First-principles data

Task: estimate the optB86b-vdW result for Sc<sub>3</sub>AsTe<sub>3</sub> (P2<sub>1</sub>/m, No. 11).
Answer: density of states within about 0.4 eV of the Fermi level 0.223 states/eV per atom

Task: estimate the LDA result for Ca<sub>2</sub>Pd<sub>9</sub>Bi (P4/mmm, No. 123).
Answer: density of states within about 0.4 eV of the Fermi level 0.700 states/eV per atom

Task: estimate the PBEsol result for Co<sub>Pt</sub> in La<sub>2</sub>PtAuZn<sub>4</sub> (Amm2, No. 38) (on 1 of 4 sublattice sites).
Answer: density of states within about 0.4 eV of the Fermi level 0.560 states/eV per atom

Task: estimate the PBEsol result for a neutral Ru vacancy in ScRu2Ge2 (I4/mmm) (25-atom cell).
Answer: density of states within about 0.4 eV of the Fermi level 0.652 states/eV per atom

Task: estimate the LDA result for Y<sub>2</sub>TiInN (P4/mmm, No. 123).
Answer: density of states within about 0.4 eV of the Fermi level 0.797 states/eV per atom, spin polarisation near the Fermi level 9.23 % and largest spin moment on one atom 0.588 μB

Task: estimate the r2SCAN result for neutral v<sub>Se</sub> (next to 3 Ge) in Ge<sub>2</sub>SbSe<sub>3</sub> (P-1, No. 2) (36-site supercell).
Answer: density of states within about 0.4 eV of the Fermi level 0.193 states/eV per atom

Task: estimate the PBEsol result for In<sub>6</sub>Al<sub>5</sub>GeP<sub>10</sub>Sb<sub>2</sub> (Cm, No. 8) (close dopant pair).
Answer: density of states within about 0.4 eV of the Fermi level 0.140 states/eV per atom

Task: estimate the PBEsol result for Si<sub>Ga</sub> (next to 11 Co and 1 Ga) in Co<sub>13</sub>Ga<sub>3</sub> (Amm2, No. 38) (on 1 of 6 sublattice sites).
Answer: density of states within about 0.4 eV of the Fermi level 1.138 states/eV per atom, spin polarisation near the Fermi level -51.83 %, net spin moment of the cell 33.86 μB and largest spin moment on one atom 1.714 μB

Q: What does PBEsol give for Mg<sub>2</sub>Zr<sub>5</sub>ScRu<sub>4</sub> (I4/mmm, No. 139)?
A: The density of states within about 0.4 eV of the Fermi level is 0.636 states/eV per atom and the energy of mixing from MgSc3Ru2 and MgZr3Ru2 in the P4/mmm structure is 3.448 meV/atom.

Q: What does HSE06 give for neutral Ba<sub>i</sub> in BaPd<sub>3</sub>Ga<sub>4</sub> (P4/mmm, No. 123) (32-site supercell)?
A: The density of states within about 0.4 eV of the Fermi level is 0.375 states/eV per atom.

Q: What does r2SCAN+rVV10 give for Sr4Pt2Cu6PbAs7 (Cm) (middle pair)?
A: The density of states within about 0.4 eV of the Fermi level is 0.347 states/eV per atom.

Q: What does PBEsol give for P<sub>As</sub> (site 3 of 3) in La<sub>2</sub>Cu<sub>3</sub>AuAs<sub>4</sub> (C222, No. 21) (on 1 of 12 sublattice sites)?
A: The density of states within about 0.4 eV of the Fermi level is 0.240 states/eV per atom.